Simulation summary

B segregated at the Σ5 (210)[001] symmetric tilt grain boundary in fcc Rh, one solute atom per 0.81 nm²
functional: RPBE
remark: the same calculation in r2SCAN missed its lab check
segregation energy from an interstitial site in bulk Rh (negative if bound) (most stable site): -1.04 eV

C solute atom at a CSL interface of Rh(111) and Ti(0001), one solute atom per 1.00 nm², matched at 16:13 surface cells, rotated by 13.9°, Ti strained by 1.6% and 1.6%
functional: DFT-r2SCAN
remark: not checked against measurements; an idealized interface, with no sites tried inside the Ti; a lower structure may exist
segregation energy from an interstitial site in bulk Rh (negative if bound) (most stable site): -0.62 eV

nitrogen at the coincidence-site-lattice interface between rhodium (111) and nitrogen-terminated TiN(111), substituting on the most compressed Rh site, one solute atom per 1.00 nm², matched at 16:13 surface cells, rotated by 13.9°, TiN strained by -0.4% and -0.4%
functional: DFT-r2SCAN
remark: not checked against measurements; an idealized interface, with no sites tried inside the TiN; the solute relaxes over 1 Å off that site
segregation energy from an interstitial site in bulk Rh (negative if bound): 0.02 eV

O segregant at the coincidence interface between Rh(111) and β-Si₃N₄(0001), substituting on the most compressed Rh site, one solute atom per 1.56 nm², matched at 25:3 surface cells, rotated by 30°, Si3N4 strained by 2% and 2%
functional: DFT-r2SCAN
remark: not checked against measurements; an idealized interface, with no sites tried inside the Si3N4; the solute relaxes over 1 Å off that site
segregation energy from an interstitial site in bulk Rh (negative if bound): -2.08 eV

N at the coincidence interface of Rh(111) with N-terminated wurtzite AlN(000-1), one solute atom per 0.75 nm², matched at 4:3 surface cells, rotated by 30°, AlN strained by -0.1% and -0.1%
functional: DFT-PBEsol
remark: not checked against measurements; an idealized interface, with no sites tried inside the AlN
segregation energy from an interstitial site in bulk Rh (negative if bound) (most stable site): -0.29 eV